First-principles data

| Formula | Space group | System | Theory | Remark | Result |
|---|---|---|---|---|---|
| Al(N(CH3)2)3 adsorbed on Al/Ni-terminated NiAl(110) | - | - | rev-vdW-DF2 | - | minimum adsorbate–surface Al–Ni distance 2.39 Å; shortest bond from adsorbate Al to surface Al 2.93 Å; minimum adsorbate–surface N–Al distance 2.05 Å; length of the longest Al-N bond within the adsorbed species 2.00 Å; length of the longest C-N bond within the adsorbed species 1.49 Å |
| adsorbed layer of NH3 on Si-terminated MnP-type RhSi(011), indexed with b < a < c | - | 1.58 nm² of surface per periodic cell | rev-vdW-DF2 | not checked against measurements | E_ads per adsorbate at 0.6 nm⁻² (average, negative = bound) -1.16 eV; E_ads per adsorbate at 2.5 nm⁻² (average, negative = bound) -0.99 eV; E_ads per adsorbate at 3.8 nm⁻² (average, negative = bound) -0.81 eV |
| isolated neutral Sc–Re atom pair | - | lab energies for Sc on stationary Re, classical scattering off the repulsive wall of the lowest electronic state found | scalar-relativistic r²SCAN | not checked against measurements | nuclear stopping cross-section Sn(E) at E = 124 eV 154 eV Å²; nuclear stopping cross-section Sn(E) at E = 372 eV 303 eV Å²; nuclear stopping cross-section Sn(E) at E = 1241 eV 576 eV Å²; nuclear stopping cross-section Sn(E) at E = 3724 eV 920 eV Å² |
| TaC | Fm-3m | vacancy-assisted Ag migration, C sublattice, paired with V_C, rich limits at the elemental references or the onset of spontaneous vacancy formation, other compounds not considered | r2SCAN | this method missed its lab check; diffusion in real samples may be far faster | activation energy of diffusion with equilibrium vacancies, Ta-rich 3.19 eV; activation energy of diffusion with equilibrium vacancies, C-rich 3.82 eV |
| SiO2 on the polar faces of 4H-SiC | - | Si atom (bonded to 4 C at 1.79 to 1.92 Å; 1.8 Å from the defect's centre; 1.4 Å into the 4H-SiC from the interface at the C face (000-1) of 4H-SiC) at a C dangling bond (backed by three Si) (charge -1; 0.8 Å into the 4H-SiC from the interface at the C face (000-1) of 4H-SiC) in a stack | PBEsol ΔSCF on HSE06 geometries | atoms' shifts narrowly missed their lab check; one small model of the interface; the frozen core made Si's shifts 12% too large in test molecules | Si 2p core-level shift relative to the same atom in the defect-free structure -0.92 eV; initial-state component of the Si 2p CLS vs. the same atom in the defect-free cell -0.88 eV; Si 2p ΔBE, final-state part (with defect minus without, same atom) -0.04 eV |
| polar orthorhombic (Pca21) Hf0.5Zr0.5O2 with Co on 6.25% of the cation sites and compensating vacancies on 3.12% of the O sites | - | zero stress, single Hf15Zr15Co2O62 SQS, homogeneous polarization switching via the tetragonal phase | r²SCAN+rVV10 | the tetragonal structure is distorted | V/N_cation at the transition state 33.28 Å3; calculated electronic band gap (at the transition state) 1.8 eV |
| near-interface Si dangling-bond defect (two Ge neighbors, one O neighbor) in HfO2/SiO2/strained Si0.75Ge0.25(001) (lattice-matched in plane to Si) | - | 0.4 Å into the Si0.75Ge0.25 from interface 4, the lower (001) face of Si0.75Ge0.25 against SiO2, total charge +1, reaction: Si-H + H on an anion → bare Si + H2 | r2SCAN | one path at one site in one model; the reactants have a lower arrangement; the same calculation in HSE06 missed its lab check | forward activation energy 0.74 eV; energy of the final state relative to the initial state 0.13 eV |
| α-quartz SiO2 | - | O-site N complexed with Si-site P, charge +1, spin 1/2, about C1 symmetry, nucleus: O with 1 P at 1.53 Å and 1 Si at 1.68 Å, 2.53 Å from the atom with the most spin | PBEsol on HSE06 geometries | - | ¹⁷O Fermi contact term -1.22 MHz; anisotropic ¹⁷O hyperfine coupling constant b (A∥ = a + 2b) -8.89 MHz; ¹⁷O nuclear quadrupole coupling e²Qq/h -6.74 MHz; spin-up minus spin-down electron count in the atom's Voronoi cell 0.049 electrons |
| zinc-blende BN | - | H at an interstitial site, charge-neutral, 1 unpaired spin | PBEsol | from a small supercell, whose images affect the defect strongly | shortest H–N interatomic distance 1.05 Å; H–N stretching force constant for the nearest N atom 19.4 eV/Å²; shortest H–B interatomic distance 1.31 Å; H–B stretching force constant for the nearest B atom -0.9 eV/Å²; distance from H to each of its 2nd to 4th closest B neighbours 2.01 Å; H–B stretching force constant for the 2nd to 4th nearest B atoms 3.7 eV/Å² |
| gaseous ZrF4(NHMe2) | - | name: (dimethylamine)tetrafluorozirconium | PBE0-D3(BJ)//ωB97X-D3(BJ) | not checked against measurements; the ion is at best metastable; a dipole-bound anion wouldn't show in this basis | EA_ad -0.10 eV |
| bare wurtzite ZnO(10-10) | - | ordered monolayer of the thiol C4H10S (R-SH → RS* + H*, R = butyl, H* on a surface anion) | BEEF-vdW on rev-vdW-DF2 geometries | this kind of calculation missed its lab check | molecular areal density of lowest energy per molecule (candidates 2.98, 3.98 and 4.47) 3.98 molecules/nm² |
| alpha-Al2O3 | R-3c | interstitial Ir, net spin 0 μB at charge +3 and 1 μB at charge +2, in a metastable form at charge +3 | HSE06 | the same atoms are lower as another defect; from an extrapolated curve; such barriers missed their lab check, and real ones can be far lower | classical thermal barrier for electron capture from the 1D configuration-coordinate model, starting charge state +3 0.78 eV |